First-principles data

We ran GGA-PBEsol on β-lithium aluminium hydride (uniaxially strained by +1% along [001]) and found that its a-axis lattice constant is 4.502 angstrom, its cell length c is 10.04 angstrom, its ρ is 1.240 g cm⁻³, its average nearest-neighbor distance is 1.713 angstrom, its shortest Li–neighbor distance in the first coordination shell is 2.011 angstrom and its longest center-to-vertex distance in the Li coordination polyhedron is 2.132 angstrom. In the lab, unstrained LiAlH4 (P21/c) shows a density of 917 kg/m³ (298 K).